Calculated properties

With r²SCAN, we obtain for I substituting for Se (site 3 of 4) in Mo3ReS4Se4 (space group P3m1) (1 in 12) (remark: doubtful: it includes the strain energy of another functional's geometry) a substitutional energy of 1.9 eV. With mBEEF, we obtain for a Li(Ga) center in orthorhombic Hf5Ga (space group Cmmm) (site fraction 1/6) a near-Fermi-level density of states (DOS, window half-width ≈ 0.4 eV) of 1.014 states/eV per atom. With LDA, we obtain for cubic UIr2 (space group Fd-3m) a near-Fermi-level density of states (DOS, window half-width ≈ 0.4 eV) of 1.839 states/eV per atom, a DOS spin polarization near EF of 23.35 % and a largest atomic spin magnetic moment of 0.775 μB. Calculations on a neutral V(Rb) center in tetragonal RbMg4P2As (space group P4/mmm) (32-atom supercell) with r²SCAN yield an avg. 1NN radial relaxation around the defect (+ outward, − inward) of -0.003 Å and a maximum host-atom displacement of 0.096 Å. With GAM, we obtain for hexagonal LaIrZn (space group P-6m2) (remark: doubtful: it relaxed to a cell whose proportions differ from the given one's by over 8%) a near-Fermi-level density of states (DOS, window half-width ≈ 0.2 eV) of 0.556 states/eV per atom and an average Fermi velocity of 3.800 10⁵ m/s. With r²SCAN, we obtain for tetragonal BaCaPb(101) surface (space group P4/nmm) (t_film = 17.8 Å) (remark: doubtful: the gap is so narrow that the bands may be crossed or inverted) a computed band-gap energy of 0.0 eV. With MACE-MPA-0 (machine-learned potential), we obtain for Hf3Nb3Sn2 (space group R-3) a B0 of 110 GPa. Calculations on rhombohedral YNi4GaAl2 (space group R-3m) with HSE yield a near-Fermi-level density of states (DOS, window half-width ≈ 0.2 eV) of 0.291 states/eV per atom. With HISS, we obtain for Ba substituting for Sr in SrPdSn3 (space group I4mm) (1 in 5) a near-Fermi-level density of states (DOS, window half-width ≈ 0.4 eV) of 0.268 states/eV per atom. With r2SCAN+D3(BJ), we obtain for an atomically thin sheet of 3R-WS2 (space group R3m) (1L) an avg. NN distance rNN of 2.407 Å, a thickness d from the bottommost to the topmost atom of 3.124 Å and a cell length a of 3.172 Å. Calculations on a Cu(Mg) center in tetragonal MgNi2In (space group P4/mmm) (site fraction 1/8) with r²SCAN yield a substitutional energy of 0.7 eV. Calculations on a Pb(P) center (next to 3 P) in monoclinic P2Se (space group P21/m) (site fraction 1/16) with r2SCAN+D3(BJ) yield a substitutional energy of 0.6 eV. Calculations on the (10-10) surface of Nb2PtAl3 (space group P63/mmc) (4.5 Å film) with r²SCAN yield a near-Fermi-level density of states (DOS, window half-width ≈ 0.2 eV) of 0.932 states/eV per atom. Calculations on tetragonal Mg4RhNi (space group I422) with GGA-PBEsol yield a lowest optical-branch frequency at the BZ center (negative for an imaginary mode) of 69.86 1/cm. Calculations on the (001) surface of Fe2CoPt3 (space group P2/m) (13.0 Å film) with r²SCAN yield an avg. NN distance rNN of 2.624 Å, a slab thickness d between the centres of the outermost atoms of 10.92 Å and a minimum interatomic distance of 2.612 Å. With HSE, we obtain for tetragonal La2Y2Ge2O (space group I4/mmm) a near-Fermi-level density of states (DOS, window half-width ≈ 0.2 eV) of 0.810 states/eV per atom.